{"compound": "In2 S2 Sc1 Te2", "space_group": "Cm", "method": "HSE", "near-Fermi-level density of states (DOS, window half-width ≈ 0.4 eV) [states/eV per atom]": 0.243, "energy relative to the composition-weighted average of Sc₃Te₂S₂ and In₃Te₂S₂ in their C2/m forms [meV/atom]": 23.59}
{"compound": "Al1 In5 P6", "space_group": "P3̄1m", "method": "r²SCAN", "near-Fermi-level density of states (DOS, window half-width ≈ 0.4 eV) [states/eV per atom]": 0.316, "maximum phonon frequency at Γ (simulation cell) [1/cm]": 287.1}
{"compound": "Pt5Se6Te4", "space_group": "P3m1", "system": "at 1.5 GPa", "method": "rVV10", "near-Fermi-level density of states (DOS, window half-width ≈ 0.4 eV) [states/eV per atom]": 0.359}
{"compound": "Ni1 P4 Pd3 Ru4", "space_group": "P4̄3m", "method": "HSEsol", "remark": "doubtful", "near-Fermi-level density of states (DOS, window half-width ≈ 0.4 eV) [states/eV per atom]": 0.373}